Relaxed structures from a DFT study of AlCl3 adsorbed on Al-terminated RuAl(100) precovered with 2.5 (EtCp) per nm²

They can include metastable forms and reference structures, such as a clean host or a free molecule. Learned potentials proposed many of the starting structures, and made any amorphous part.

A slab (Al73C28Cl3H36Ru54), relaxed in rev-vdW-DF2 with the first 72 atoms held:
194
Lattice="12.6974 0 0 0 12.6974 0 0 0 30" pbc="T T F"
Al 0 0 6
Al 4.233 0 6
Al 8.465 0 6
Al 2.116 2.116 6
Al 6.349 2.116 6
Al 10.581 2.116 6
Al 0 4.233 6
Al 4.233 4.233 6
Al 8.465 4.233 6
Al 2.116 6.349 6
Al 6.349 6.349 6
Al 10.581 6.349 6
Al 0 8.465 6
Al 4.233 8.465 6
Al 8.465 8.465 6
Al 2.116 10.581 6
Al 6.349 10.581 6
Al 10.581 10.581 6
Ru 2.116 0 7.496
Ru 6.349 0 7.496
Ru 10.581 0 7.496
Ru 0 2.116 7.496
Ru 4.233 2.116 7.496
Ru 8.465 2.116 7.496
Ru 2.116 4.233 7.496
Ru 6.349 4.233 7.496
Ru 10.581 4.233 7.496
Ru 0 6.349 7.496
Ru 4.233 6.349 7.496
Ru 8.465 6.349 7.496
Ru 2.116 8.465 7.496
Ru 6.349 8.465 7.496
Ru 10.581 8.465 7.496
Ru 0 10.581 7.496
Ru 4.233 10.581 7.496
Ru 8.465 10.581 7.496
Al 0 0 8.993
Al 4.233 0 8.993
Al 8.465 0 8.993
Al 2.116 2.116 8.993
Al 6.349 2.116 8.993
Al 10.581 2.116 8.993
Al 0 4.233 8.993
Al 4.233 4.233 8.993
Al 8.465 4.233 8.993
Al 2.116 6.349 8.993
Al 6.349 6.349 8.993
Al 10.581 6.349 8.993
Al 0 8.465 8.993
Al 4.233 8.465 8.993
Al 8.465 8.465 8.993
Al 2.116 10.581 8.993
Al 6.349 10.581 8.993
Al 10.581 10.581 8.993
Ru 2.116 0 10.489
Ru 6.349 0 10.489
Ru 10.581 0 10.489
Ru 0 2.116 10.489
Ru 4.233 2.116 10.489
Ru 8.465 2.116 10.489
Ru 2.116 4.233 10.489
Ru 6.349 4.233 10.489
Ru 10.581 4.233 10.489
Ru 0 6.349 10.489
Ru 4.233 6.349 10.489
Ru 8.465 6.349 10.489
Ru 2.116 8.465 10.489
Ru 6.349 8.465 10.489
Ru 10.581 8.465 10.489
Ru 0 10.581 10.489
Ru 4.233 10.581 10.489
Ru 8.465 10.581 10.489
Al 10.579 2.137 11.947
Al 6.348 6.361 11.944
Al 8.441 12.691 11.946
Al 0.026 0.002 11.958
Al 4.23 0.028 11.96
Al 2.108 2.113 11.966
Al 6.344 2.095 11.956
Al 0.007 4.246 11.998
Al 4.222 4.243 11.961
Al 8.508 4.246 11.962
Al 2.101 6.34 11.974
Al 10.59 6.354 12.015
Al 4.227 8.445 11.952
Al 8.493 8.47 11.999
Al 12.668 8.457 12.011
Al 10.578 10.529 12.005
Al 2.084 10.58 11.967
Al 6.373 10.592 11.969
Ru 10.587 0.021 13.403
Ru 6.361 4.227 13.413
Ru 4.226 10.589 13.386
Ru 6.332 0.009 13.538
Ru 4.241 2.121 13.504
Ru 8.456 2.126 13.492
Ru 12.681 2.132 13.518
Ru 2.146 4.236 13.525
Ru 4.219 6.372 13.543
Ru 8.483 6.365 13.517
Ru 2.15 8.462 13.497
Ru 6.303 8.475 13.483
Ru 0.01 10.587 13.53
Ru 8.439 10.576 13.534
Ru 2.114 12.676 13.533
Ru 10.617 4.152 13.598
Ru 12.687 6.333 13.556
Ru 10.569 8.47 14.031
Al 8.471 0.009 14.723
Al 6.353 6.324 14.721
Al 12.663 0.012 14.819
Al 2.128 2.108 14.752
Al 4.314 4.243 14.833
Al 8.411 4.233 14.794
Al 4.232 12.67 14.847
Al 10.546 2.011 14.891
Al 6.338 2.17 14.867
Al 10.576 6.141 14.895
Al 2.112 6.332 14.851
Al 0.174 8.499 14.857
Al 8.259 8.493 14.888
Al 2.189 10.576 14.948
Al 6.261 10.58 14.939
Al 10.568 10.795 14.866
Al 0.118 4.193 15.029
Al 4.222 8.526 14.976
Al 10.548 8.324 16.477
C 4.193 9.451 16.816
C 2.978 10.416 16.909
C 5.437 10.383 16.869
C 6.015 2.727 17.047
C 11.902 0.96 17.144
H 0.022 1.665 17.079
C 5.174 3.907 17.11
H 0.474 6.582 17.067
H 6.138 7.151 17.082
H 1.883 0.388 17.234
H 7.658 0.54 17.212
C 10.517 1.327 17.22
H 4.085 3.88 17.238
C 0.43 4.323 17.181
C 4.907 11.697 17.248
C 12.006 12.259 17.199
H 5.64 1.725 17.265
C 7.345 3.169 17.305
Cl 10.457 6.179 17.304
H 0.219 11.67 17.289
C 3.53 11.719 17.315
C 10.677 11.74 17.348
C 9.772 0.118 17.421
H 8.215 2.529 17.391
H 12.05 4.188 17.365
C 5.994 5.018 17.393
C 0.969 5.668 17.37
H 4.513 6.557 17.427
Cl 8.565 8.811 17.45
H 10.186 2.333 17.492
C 7.341 4.564 17.453
H 6.252 10.024 17.517
H 2.148 10.051 17.533
Cl 12.394 8.898 17.58
H 5.535 12.531 17.571
H 8.202 5.187 17.685
C 5.569 6.421 17.698
H 4.186 8.751 17.67
H 10.425 10.738 17.686
H 8.056 11.595 17.708
C 8.343 12.649 17.849
C 2.735 0.151 17.896
H 3.354 1.065 17.934
C 1.307 3.487 18.001
H 1.151 2.439 18.244
C 2.09 5.612 18.182
H 2.672 6.476 18.508
C 2.282 4.254 18.614
C 5.806 6.801 19.169
C 8.12 0.344 19.319
H 5.511 7.846 19.348
H 1.591 11.614 19.3
C 2.217 12.518 19.305
H 6.868 6.698 19.433
H 8.373 1.399 19.498
H 4.234 4.157 19.533
H 7.069 0.191 19.607
H 1.609 0.645 19.706
H 3.265 2.694 19.698
C 3.207 3.796 19.705
H 5.223 6.155 19.841
H 3.058 12.343 19.992
H 8.751 12.424 19.975
C 2.734 4.274 21.086
H 2.688 5.372 21.127
H 1.726 3.893 21.308
H 3.417 3.932 21.878

A slab (Al73C28Cl3H36Ru54), relaxed in rev-vdW-DF2 with the first 72 atoms held:
194
Lattice="12.6974 0 0 0 12.6974 0 0 0 30" pbc="T T F"
Al 0 0 6
Al 4.233 0 6
Al 8.465 0 6
Al 2.116 2.116 6
Al 6.349 2.116 6
Al 10.581 2.116 6
Al 0 4.233 6
Al 4.233 4.233 6
Al 8.465 4.233 6
Al 2.116 6.349 6
Al 6.349 6.349 6
Al 10.581 6.349 6
Al 0 8.465 6
Al 4.233 8.465 6
Al 8.465 8.465 6
Al 2.116 10.581 6
Al 6.349 10.581 6
Al 10.581 10.581 6
Ru 2.116 0 7.496
Ru 6.349 0 7.496
Ru 10.581 0 7.496
Ru 0 2.116 7.496
Ru 4.233 2.116 7.496
Ru 8.465 2.116 7.496
Ru 2.116 4.233 7.496
Ru 6.349 4.233 7.496
Ru 10.581 4.233 7.496
Ru 0 6.349 7.496
Ru 4.233 6.349 7.496
Ru 8.465 6.349 7.496
Ru 2.116 8.465 7.496
Ru 6.349 8.465 7.496
Ru 10.581 8.465 7.496
Ru 0 10.581 7.496
Ru 4.233 10.581 7.496
Ru 8.465 10.581 7.496
Al 0 0 8.993
Al 4.233 0 8.993
Al 8.465 0 8.993
Al 2.116 2.116 8.993
Al 6.349 2.116 8.993
Al 10.581 2.116 8.993
Al 0 4.233 8.993
Al 4.233 4.233 8.993
Al 8.465 4.233 8.993
Al 2.116 6.349 8.993
Al 6.349 6.349 8.993
Al 10.581 6.349 8.993
Al 0 8.465 8.993
Al 4.233 8.465 8.993
Al 8.465 8.465 8.993
Al 2.116 10.581 8.993
Al 6.349 10.581 8.993
Al 10.581 10.581 8.993
Ru 2.116 0 10.489
Ru 6.349 0 10.489
Ru 10.581 0 10.489
Ru 0 2.116 10.489
Ru 4.233 2.116 10.489
Ru 8.465 2.116 10.489
Ru 2.116 4.233 10.489
Ru 6.349 4.233 10.489
Ru 10.581 4.233 10.489
Ru 0 6.349 10.489
Ru 4.233 6.349 10.489
Ru 8.465 6.349 10.489
Ru 2.116 8.465 10.489
Ru 6.349 8.465 10.489
Ru 10.581 8.465 10.489
Ru 0 10.581 10.489
Ru 4.233 10.581 10.489
Ru 8.465 10.581 10.489
Al 10.595 2.116 11.946
Al 12.692 4.227 11.95
Al 4.218 8.464 11.941
Al 4.235 0.002 11.966
Al 2.103 2.102 11.968
Al 6.335 2.123 11.96
Al 4.248 4.232 11.962
Al 8.452 4.247 11.956
Al 6.354 6.326 11.955
Al 2.106 6.368 11.96
Al 10.572 6.372 11.999
Al 8.513 8.477 12.001
Al 12.686 8.463 12.005
Al 10.585 10.547 11.998
Al 2.106 10.588 11.985
Al 6.355 10.601 11.95
Al 0.014 12.688 11.967
Al 8.46 12.677 11.961
Ru 6.33 8.455 13.415
Ru 2.116 0.022 13.532
Ru 6.365 -0.001 13.534
Ru 10.588 0.024 13.47
Ru 4.219 2.13 13.514
Ru 8.474 2.101 13.45
Ru 2.131 4.215 13.451
Ru 10.578 4.189 13.503
Ru 4.244 6.35 13.498
Ru 8.459 6.358 13.515
Ru 12.666 6.353 13.516
Ru 0.02 10.549 13.537
Ru 4.212 10.573 13.506
Ru 12.675 2.106 13.56
Ru 6.319 4.259 13.565
Ru 2.181 8.486 13.552
Ru 8.473 10.597 13.56
Ru 10.579 8.439 14.082
Al 6.378 2.124 14.746
Al 0.029 4.238 14.737
Al 8.446 4.193 14.745
Al 2.121 6.305 14.734
Al 6.324 10.552 14.738
Al 10.6 10.74 14.816
Al 0.013 12.676 14.797
Al 4.227 12.694 14.766
Al 8.491 0.061 14.899
Al 10.52 2.093 14.909
Al 2.096 2.165 14.897
Al 4.185 4.252 14.898
Al 10.523 6.136 14.904
Al 6.35 6.4 14.876
Al 0.216 8.427 14.899
Al 4.309 8.469 14.855
Al 8.253 8.478 14.885
Al 2.134 10.658 14.998
Al 10.746 8.374 16.537
C 9.104 0.516 17.097
C 10.107 1.573 17.09
H 4.28 2.085 17.097
C 6.471 6.935 17.136
C 2.124 10.779 17.096
H 11.172 1.364 17.23
C 2.137 2.699 17.201
C 3.541 2.88 17.152
C 3.815 4.27 17.208
H 12.387 5.055 17.224
H 4.251 6.642 17.153
C 5.1 7.31 17.184
H 2.224 9.691 17.225
H 9.36 12.158 17.216
Cl 0.233 8.06 17.282
C 7.229 8.144 17.341
C 5.015 8.712 17.314
H 6.169 11.366 17.311
H 1.641 1.742 17.362
H 4.794 4.681 17.447
C 2.555 4.937 17.439
H 6.864 5.942 17.351
Cl 10.113 6.338 17.381
H 12.219 3.314 17.541
C 1.542 3.982 17.452
H 6.709 4.061 17.499
C 6.343 9.224 17.467
H 4.103 9.265 17.52
H 4.252 11.457 17.507
C 7.9 1.105 17.554
C 9.462 2.753 17.556
H 8.27 8.175 17.649
H 12.606 10.895 17.568
H 6.954 0.585 17.706
H 9.95 3.715 17.71
H 2.415 5.994 17.675
H 7.779 10.771 17.722
C 0.897 11.339 17.661
C 3.187 11.614 17.658
C 8.103 2.476 17.808
C 0.107 4.21 17.803
C 6.71 10.607 17.909
Cl 10.222 9.899 18.014
C 7.058 3.417 18.327
C 1.195 12.416 18.474
C 2.631 12.583 18.462
H 6.175 2.829 18.631
H 3.179 0.656 19.006
H 0.208 1.553 19.041
H 11.904 0.099 19.138
H 8.371 4.926 19.215
C 0.223 0.485 19.322
C 12.609 4.531 19.295
C 6.412 10.833 19.399
C 7.524 4.285 19.499
H 11.542 4.637 19.538
H 0.417 5.473 19.553
H 5.342 10.698 19.618
H 6.704 11.849 19.706
H 6.714 4.941 19.849
H 0.336 3.733 19.923
H 6.981 10.116 20.008
H 7.847 3.655 20.341
C 0.545 0.386 20.82
H 1.543 0.794 21.039
H 0.531 12.035 21.151
H 12.509 0.948 21.417

A slab (Al73C28Cl3H36Ru54), relaxed in rev-vdW-DF2 with the first 72 atoms held:
194
Lattice="12.6974 0 0 0 12.6974 0 0 0 30" pbc="T T F"
Al 0 0 6
Al 4.233 0 6
Al 8.465 0 6
Al 2.116 2.116 6
Al 6.349 2.116 6
Al 10.581 2.116 6
Al 0 4.233 6
Al 4.233 4.233 6
Al 8.465 4.233 6
Al 2.116 6.349 6
Al 6.349 6.349 6
Al 10.581 6.349 6
Al 0 8.465 6
Al 4.233 8.465 6
Al 8.465 8.465 6
Al 2.116 10.581 6
Al 6.349 10.581 6
Al 10.581 10.581 6
Ru 2.116 0 7.496
Ru 6.349 0 7.496
Ru 10.581 0 7.496
Ru 0 2.116 7.496
Ru 4.233 2.116 7.496
Ru 8.465 2.116 7.496
Ru 2.116 4.233 7.496
Ru 6.349 4.233 7.496
Ru 10.581 4.233 7.496
Ru 0 6.349 7.496
Ru 4.233 6.349 7.496
Ru 8.465 6.349 7.496
Ru 2.116 8.465 7.496
Ru 6.349 8.465 7.496
Ru 10.581 8.465 7.496
Ru 0 10.581 7.496
Ru 4.233 10.581 7.496
Ru 8.465 10.581 7.496
Al 0 0 8.993
Al 4.233 0 8.993
Al 8.465 0 8.993
Al 2.116 2.116 8.993
Al 6.349 2.116 8.993
Al 10.581 2.116 8.993
Al 0 4.233 8.993
Al 4.233 4.233 8.993
Al 8.465 4.233 8.993
Al 2.116 6.349 8.993
Al 6.349 6.349 8.993
Al 10.581 6.349 8.993
Al 0 8.465 8.993
Al 4.233 8.465 8.993
Al 8.465 8.465 8.993
Al 2.116 10.581 8.993
Al 6.349 10.581 8.993
Al 10.581 10.581 8.993
Ru 2.116 0 10.489
Ru 6.349 0 10.489
Ru 10.581 0 10.489
Ru 0 2.116 10.489
Ru 4.233 2.116 10.489
Ru 8.465 2.116 10.489
Ru 2.116 4.233 10.489
Ru 6.349 4.233 10.489
Ru 10.581 4.233 10.489
Ru 0 6.349 10.489
Ru 4.233 6.349 10.489
Ru 8.465 6.349 10.489
Ru 2.116 8.465 10.489
Ru 6.349 8.465 10.489
Ru 10.581 8.465 10.489
Ru 0 10.581 10.489
Ru 4.233 10.581 10.489
Ru 8.465 10.581 10.489
Al 10.595 2.116 11.947
Al 12.693 4.227 11.95
Al 4.219 8.464 11.941
Al 4.236 0.002 11.966
Al 2.104 2.103 11.968
Al 6.336 2.122 11.96
Al 4.249 4.232 11.962
Al 8.453 4.247 11.956
Al 6.355 6.326 11.954
Al 2.106 6.367 11.96
Al 10.572 6.372 11.999
Al 8.514 8.477 12.001
Al 12.686 8.463 12.005
Al 10.585 10.547 11.998
Al 2.106 10.589 11.985
Al 6.356 10.601 11.95
Al 0.014 12.688 11.967
Al 8.46 12.677 11.962
Ru 6.333 8.456 13.413
Ru 2.117 0.023 13.532
Ru 6.365 -0.001 13.535
Ru 10.589 0.024 13.47
Ru 4.22 2.13 13.514
Ru 8.476 2.102 13.451
Ru 2.132 4.216 13.451
Ru 10.578 4.19 13.503
Ru 4.245 6.35 13.498
Ru 8.46 6.359 13.515
Ru 12.667 6.353 13.516
Ru 0.021 10.55 13.537
Ru 4.213 10.574 13.505
Ru 12.676 2.107 13.56
Ru 6.32 4.26 13.564
Ru 2.182 8.486 13.551
Ru 8.474 10.596 13.561
Ru 10.579 8.44 14.083
Al 6.379 2.125 14.745
Al 0.03 4.238 14.736
Al 8.447 4.194 14.745
Al 2.122 6.305 14.735
Al 6.325 10.552 14.738
Al 10.601 10.741 14.817
Al 0.014 12.676 14.795
Al 4.226 12.694 14.768
Al 8.492 0.061 14.898
Al 10.521 2.094 14.911
Al 2.097 2.166 14.897
Al 4.188 4.253 14.897
Al 10.524 6.137 14.904
Al 6.351 6.401 14.873
Al 0.218 8.428 14.898
Al 4.311 8.47 14.851
Al 8.253 8.478 14.891
Al 2.135 10.658 14.996
Al 10.752 8.377 16.537
C 9.111 0.521 17.1
C 10.117 1.576 17.09
H 4.295 2.096 17.095
C 6.49 6.943 17.136
C 2.142 10.778 17.094
H 11.181 1.365 17.234
C 2.15 2.707 17.199
C 3.555 2.89 17.151
C 3.827 4.279 17.208
H 12.401 5.063 17.221
H 4.271 6.648 17.161
C 5.12 7.316 17.188
H 2.243 9.689 17.221
H 9.366 12.163 17.215
H 6.887 5.95 17.347
Cl 0.24 8.064 17.28
C 7.249 8.153 17.334
C 5.034 8.719 17.319
H 6.192 11.376 17.31
H 1.656 1.749 17.361
H 4.806 4.691 17.443
C 2.566 4.945 17.438
Cl 10.121 6.341 17.383
H 12.232 3.32 17.533
C 1.555 3.99 17.45
H 6.722 4.07 17.503
C 6.36 9.232 17.466
H 4.121 9.27 17.527
H 4.275 11.455 17.476
C 7.909 1.112 17.556
C 9.473 2.758 17.557
H 8.288 8.185 17.648
H 12.63 10.896 17.59
C 3.212 11.615 17.638
H 6.962 0.594 17.709
H 9.963 3.719 17.711
H 2.426 6.003 17.675
H 7.798 10.776 17.728
C 0.922 11.34 17.672
C 8.115 2.483 17.81
C 0.119 4.216 17.799
C 6.728 10.614 17.91
Cl 10.238 9.908 18.012
C 7.07 3.425 18.33
C 2.665 12.589 18.443
C 1.231 12.423 18.474
H 6.187 2.838 18.633
H 3.22 0.664 18.976
H 0.226 1.559 19.016
H 11.951 0.092 19.177
H 8.386 4.93 19.22
C 0.267 0.499 19.326
C 12.617 4.534 19.291
C 6.422 10.841 19.399
C 7.537 4.291 19.503
H 11.549 4.636 19.532
H 0.421 5.477 19.552
H 5.352 10.71 19.612
H 6.717 11.856 19.708
H 0.346 3.736 19.918
H 6.728 4.949 19.852
H 6.986 10.121 20.01
H 7.857 3.66 20.345
C 0.629 0.449 20.817
H 1.624 0.883 20.999
H 0.646 12.108 21.179
H 12.597 1.013 21.417

A slab (Al73C28Cl3H36Ru54), relaxed in rev-vdW-DF2 with the first 72 atoms held:
194
Lattice="12.6974 0 0 0 12.6974 0 0 0 30" pbc="T T F"
Al 0 0 6
Al 4.233 0 6
Al 8.465 0 6
Al 2.116 2.116 6
Al 6.349 2.116 6
Al 10.581 2.116 6
Al 0 4.233 6
Al 4.233 4.233 6
Al 8.465 4.233 6
Al 2.116 6.349 6
Al 6.349 6.349 6
Al 10.581 6.349 6
Al 0 8.465 6
Al 4.233 8.465 6
Al 8.465 8.465 6
Al 2.116 10.581 6
Al 6.349 10.581 6
Al 10.581 10.581 6
Ru 2.116 0 7.496
Ru 6.349 0 7.496
Ru 10.581 0 7.496
Ru 0 2.116 7.496
Ru 4.233 2.116 7.496
Ru 8.465 2.116 7.496
Ru 2.116 4.233 7.496
Ru 6.349 4.233 7.496
Ru 10.581 4.233 7.496
Ru 0 6.349 7.496
Ru 4.233 6.349 7.496
Ru 8.465 6.349 7.496
Ru 2.116 8.465 7.496
Ru 6.349 8.465 7.496
Ru 10.581 8.465 7.496
Ru 0 10.581 7.496
Ru 4.233 10.581 7.496
Ru 8.465 10.581 7.496
Al 0 0 8.993
Al 4.233 0 8.993
Al 8.465 0 8.993
Al 2.116 2.116 8.993
Al 6.349 2.116 8.993
Al 10.581 2.116 8.993
Al 0 4.233 8.993
Al 4.233 4.233 8.993
Al 8.465 4.233 8.993
Al 2.116 6.349 8.993
Al 6.349 6.349 8.993
Al 10.581 6.349 8.993
Al 0 8.465 8.993
Al 4.233 8.465 8.993
Al 8.465 8.465 8.993
Al 2.116 10.581 8.993
Al 6.349 10.581 8.993
Al 10.581 10.581 8.993
Ru 2.116 0 10.489
Ru 6.349 0 10.489
Ru 10.581 0 10.489
Ru 0 2.116 10.489
Ru 4.233 2.116 10.489
Ru 8.465 2.116 10.489
Ru 2.116 4.233 10.489
Ru 6.349 4.233 10.489
Ru 10.581 4.233 10.489
Ru 0 6.349 10.489
Ru 4.233 6.349 10.489
Ru 8.465 6.349 10.489
Ru 2.116 8.465 10.489
Ru 6.349 8.465 10.489
Ru 10.581 8.465 10.489
Ru 0 10.581 10.489
Ru 4.233 10.581 10.489
Ru 8.465 10.581 10.489
Al 10.591 2.115 11.947
Al 4.226 8.464 11.93
Al 6.368 10.597 11.942
Al 4.24 0.022 11.959
Al 2.113 2.112 11.958
Al 6.333 2.128 11.959
Al 4.243 4.22 11.964
Al 12.693 4.241 11.954
Al 8.448 4.253 11.971
Al 6.371 6.329 11.959
Al 2.103 6.357 11.971
Al 10.58 6.383 12.014
Al 8.521 8.457 12.021
Al 12.673 8.467 12.008
Al 2.094 10.57 11.965
Al 10.585 10.552 12.009
Al 8.46 12.669 11.961
Al 12.693 12.69 11.957
Ru 8.471 2.108 13.443
Ru 6.352 8.463 13.432
Ru 6.334 -0.001 13.526
Ru 10.569 0.032 13.511
Ru 4.229 2.127 13.548
Ru 12.664 2.117 13.539
Ru 2.118 4.234 13.472
Ru 10.578 4.207 13.49
Ru 4.238 6.337 13.467
Ru 0.003 6.361 13.54
Ru 2.165 8.469 13.523
Ru 0.003 10.572 13.548
Ru 4.225 10.601 13.455
Ru 2.131 12.684 13.48
Ru 6.324 4.255 13.574
Ru 8.467 6.344 13.558
Ru 8.475 10.566 13.552
Ru 10.569 8.452 14.031
Al 0.021 0 14.744
Al 4.277 8.463 14.716
Al 6.341 10.568 14.727
Al 8.441 0.039 14.813
Al 2.096 2.108 14.757
Al 6.382 2.119 14.751
Al 0.029 4.241 14.764
Al 8.457 4.17 14.821
Al 6.326 6.393 14.829
Al 4.209 0.013 14.869
Al 10.514 2.139 14.916
Al 4.163 4.251 14.88
Al 10.568 6.158 14.902
Al 2.151 6.305 14.894
Al 0.207 8.466 14.873
Al 2.151 10.621 14.903
Al 10.56 10.742 14.873
Al 8.249 8.444 15.032
Al 10.761 8.442 16.472
C 2.616 6.039 17.037
H 4.777 10.703 16.962
C 10.124 2.372 17.097
C 3.656 5.023 17.13
H 4.724 5.232 17.087
H 2.834 7.109 17.125
C 7.691 8.163 17.113
C 3.92 11.366 17.051
C 3.966 0.07 17.172
H 7.117 5.968 17.187
C 2.56 10.94 17.159
H 4.877 0.657 17.289
C 9.657 1.04 17.336
H 11.151 2.692 17.287
C 8.983 3.245 17.304
H 6.067 3.584 17.301
C 6.798 7.008 17.309
Cl 0.224 8.543 17.283
H 12.467 11.437 17.272
H 10.277 0.149 17.351
H 2.273 9.916 17.4
C 2.629 0.511 17.467
H 9.056 4.324 17.455
Cl 10.51 6.385 17.452
H 8.677 7.953 17.549
C 1.786 12.108 17.508
C 8.277 1.088 17.594
H 2.321 1.535 17.646
C 7.869 2.455 17.626
C 1.45 5.451 17.617
Cl 10.148 10.276 17.573
C 3.093 3.888 17.733
H 7.643 0.233 17.84
H 12.628 0.438 17.773
H 0.495 5.954 17.755
C 7.021 9.258 17.808
H 7.459 10.247 17.936
C 0.35 12.122 17.913
H 3.652 2.986 17.977
C 1.717 4.136 18.01
H 0.474 2.371 18.121
C 6.534 2.962 18.088
C 5.711 7.421 18.071
H 5.858 2.107 18.25
H 4.907 6.79 18.445
C 5.851 8.807 18.402
C 0.74 3.252 18.731
H 12.5 3.817 18.869
H 3.983 9.715 19
H 5.737 11.553 19.149
H 7.265 4.656 19.266
C 6.62 3.774 19.389
C 4.987 9.516 19.408
C 0.154 11.697 19.378
H 0.493 10.662 19.527
H 5.623 4.123 19.699
H 11.791 11.753 19.662
C 5.587 10.812 19.949
H 2.159 2.161 19.992
H 0.734 12.349 20.047
C 1.252 2.775 20.096
H 7.042 3.159 20.198
H 4.822 8.815 20.247
H 6.562 10.628 20.426
H 0.492 2.167 20.61
H 1.498 3.635 20.736
H 4.92 11.268 20.695

A slab (Al73C28Cl3H36Ru54), relaxed in rev-vdW-DF2 with the first 72 atoms held:
194
Lattice="12.6974 0 0 0 12.6974 0 0 0 30" pbc="T T F"
Al 0 0 6
Al 4.233 0 6
Al 8.465 0 6
Al 2.116 2.116 6
Al 6.349 2.116 6
Al 10.581 2.116 6
Al 0 4.233 6
Al 4.233 4.233 6
Al 8.465 4.233 6
Al 2.116 6.349 6
Al 6.349 6.349 6
Al 10.581 6.349 6
Al 0 8.465 6
Al 4.233 8.465 6
Al 8.465 8.465 6
Al 2.116 10.581 6
Al 6.349 10.581 6
Al 10.581 10.581 6
Ru 2.116 0 7.496
Ru 6.349 0 7.496
Ru 10.581 0 7.496
Ru 0 2.116 7.496
Ru 4.233 2.116 7.496
Ru 8.465 2.116 7.496
Ru 2.116 4.233 7.496
Ru 6.349 4.233 7.496
Ru 10.581 4.233 7.496
Ru 0 6.349 7.496
Ru 4.233 6.349 7.496
Ru 8.465 6.349 7.496
Ru 2.116 8.465 7.496
Ru 6.349 8.465 7.496
Ru 10.581 8.465 7.496
Ru 0 10.581 7.496
Ru 4.233 10.581 7.496
Ru 8.465 10.581 7.496
Al 0 0 8.993
Al 4.233 0 8.993
Al 8.465 0 8.993
Al 2.116 2.116 8.993
Al 6.349 2.116 8.993
Al 10.581 2.116 8.993
Al 0 4.233 8.993
Al 4.233 4.233 8.993
Al 8.465 4.233 8.993
Al 2.116 6.349 8.993
Al 6.349 6.349 8.993
Al 10.581 6.349 8.993
Al 0 8.465 8.993
Al 4.233 8.465 8.993
Al 8.465 8.465 8.993
Al 2.116 10.581 8.993
Al 6.349 10.581 8.993
Al 10.581 10.581 8.993
Ru 2.116 0 10.489
Ru 6.349 0 10.489
Ru 10.581 0 10.489
Ru 0 2.116 10.489
Ru 4.233 2.116 10.489
Ru 8.465 2.116 10.489
Ru 2.116 4.233 10.489
Ru 6.349 4.233 10.489
Ru 10.581 4.233 10.489
Ru 0 6.349 10.489
Ru 4.233 6.349 10.489
Ru 8.465 6.349 10.489
Ru 2.116 8.465 10.489
Ru 6.349 8.465 10.489
Ru 10.581 8.465 10.489
Ru 0 10.581 10.489
Ru 4.233 10.581 10.489
Ru 8.465 10.581 10.489
Al 12.687 0.022 11.99
Al 2.111 2.115 11.975
Al 10.592 2.103 11.969
Al 6.341 2.151 11.966
Al 0.01 4.225 11.97
Al 4.243 4.22 11.97
Al 8.449 4.242 11.971
Al 2.109 6.344 11.955
Al 6.361 6.344 11.984
Al 10.572 6.366 11.97
Al 12.69 8.44 11.959
Al 4.245 8.476 11.957
Al 8.47 8.456 11.976
Al 2.137 10.591 11.967
Al 6.344 10.555 11.983
Al 10.562 10.592 11.974
Al 4.205 12.694 11.965
Al 8.495 12.69 11.97
Ru 6.347 0.012 13.39
Ru 12.693 10.571 13.404
Ru 4.26 2.094 13.536
Ru 8.453 2.102 13.472
Ru 2.115 4.234 13.538
Ru 10.565 4.229 13.458
Ru 4.252 6.352 13.478
Ru 2.104 8.492 13.476
Ru 6.349 8.478 13.546
Ru 10.614 8.48 13.544
Ru 4.222 10.587 13.54
Ru 8.475 10.6 13.507
Ru 2.111 12.674 13.523
Ru 10.569 0.016 13.57
Ru 12.674 2.083 13.573
Ru 6.383 4.213 13.582
Ru 8.436 6.333 13.558
Ru 0.002 6.37 13.553
Al 2.123 2.087 14.763
Al 4.253 4.239 14.773
Al 12.652 4.23 14.771
Al 10.566 6.318 14.79
Al 2.152 6.386 14.751
Al 4.204 8.46 14.773
Al 8.481 8.487 14.765
Al 10.526 2.166 14.88
Al 8.516 4.194 14.928
Al 6.303 6.347 14.929
Al 0.043 8.52 14.949
Al 10.617 10.605 14.912
Al 6.367 10.653 14.936
Al 4.267 12.675 14.883
Al 6.391 2.052 14.969
Al 2.079 10.585 14.987
Al 0.004 12.608 14.992
Al 8.419 12.694 14.976
C 1.152 10.551 16.831
C 6.489 11.492 16.844
C 7.491 12.685 16.821
C 6.59 1.246 16.935
C 0.072 11.69 16.856
C 0.334 9.254 16.958
C 8.894 3.977 17.098
H 5.522 8.683 17.114
C 11.465 10.974 17.109
H 3.994 2.476 17.182
C 9.804 2.848 17.232
C 5.179 12.09 17.191
C 5.261 0.767 17.327
H 12.483 1.748 17.274
H 9.478 1.81 17.336
H 7.827 3.9 17.329
C 5.904 6.453 17.281
H 10.746 7.711 17.262
C 11.686 9.613 17.324
C 9.662 5.145 17.414
H 2.399 0.539 17.514
C 4.971 5.408 17.518
H 1.559 5.645 17.497
H 9.256 6.152 17.508
H 6.976 6.354 17.469
C 5.163 7.701 17.45
H 0.779 8.4 17.489
H 6.787 10.688 17.538
H 4.318 11.497 17.511
H 10.565 11.48 17.482
H 6.979 2.046 17.582
C 11.075 3.342 17.591
C 3.781 7.346 17.588
H 2.487 4.159 17.676
H 5.239 4.36 17.657
C 10.987 4.764 17.658
C 3.674 5.943 17.681
H 2.965 8.059 17.704
H 1.859 10.654 17.674
H 0.276 12.425 17.652
H 8.187 12.616 17.68
H 9.676 9.026 17.794
C 4.223 1.672 17.913
H 11.805 5.431 17.932
C 10.704 8.633 17.871
C 12.247 2.516 18.029
C 2.417 5.199 18.039
H 0.443 3.158 18.101
C 2.933 0.998 18.364
H 2.26 1.731 18.831
H 4.694 2.189 18.77
H 3.131 0.204 19.1
H 11.119 1.157 19.313
C 11.016 8.281 19.335
C 11.981 1.837 19.382
H 12.027 7.859 19.435
Cl 7.528 8.923 19.449
C 2.119 5.212 19.544
Al 5.498 8.224 19.532
H 0.152 1.246 19.709
H 10.292 7.548 19.716
H 1.172 4.693 19.761
H 2.042 6.242 19.921
Cl 4.103 9.812 19.888
H 10.957 9.176 19.971
H 2.924 4.721 20.108
H 11.758 2.583 20.159
Cl 5.293 6.526 20.788
